Computed values

Compound; Symmetry; Theory; Result
Sb2SiS5; P21/c; r2SCAN+rVV10; ΔHf -0.42 eV/atom
Fe2RhPd; I4/mmm; DFT-r2SCAN; "maximum atomic magnetic moment μ_max 3.39 Bohr magnetons; magnetization 0.00 T; magnitude of the spin polarisation of the Fermi-level density of states 0.00 %; energy of the lowest non-ferromagnetic order relative to the ferromagnetic state -37 meV per magnetic atom"